First-principles data

| Formula | Case | Theory | Remark | Core-level Zr 3d5/2 binding-energy shift (relative to the substrate's own line) [eV] | Initial-state part of the Zr 3d5/2 shift (relative to the substrate's own line) [eV] | Final-state (screening) part of the Zr 3d5/2 shift (relative to the substrate's own line) [eV] |
|---|---|---|---|---|---|---|
| ZrO2(-111) (monoclinic, clean surface) | surface Zr atom (bonded to 6 O, and to N of the adsorbate; 0.9 Å below the adsorbate-free surface's top heavy atom; one of 2 alike) beside intact adsorbed Hf(NMe2)4, areal coverage of 0.75 per square nanometer | r²SCAN ΔSCF on r²SCAN+rVV10 geometries | its lab check passed, but had no case like this; less sure for a transition metal in a compound | -0.29 | -0.25 | -0.04 |